Calculated properties

Crystal, Space group, Method, Bulk modulus [GPa]
InSc₂CuN, "P4/mmm, #123", DFT-PBEsol, 118
ScYNa₂Te₄, "P2/m, #10", PET-MAD-S 1.6+D3(BJ) (machine-learned potential), 35
Ga₂ZnLa₃, "P4/mmm, #123", DFT-PBEsol, 55
CuPdTiHf, "P4mm, #99", PET-OMat-S (machine-learned potential), 133
GaAsS₄, "I-4, #82", DFT-PBEsol, 20
InHg₂AgSe₃S, "Cm, #8", MACE-MPA-0+D3(BJ) (machine-learned potential), 36
PbCu₂Te₃, "Imm2, #44", DFT-PBEsol, 50
ScLuLa₆O₂, "Fm-3m, #225", MACE-MPA-0 (machine-learned potential), 54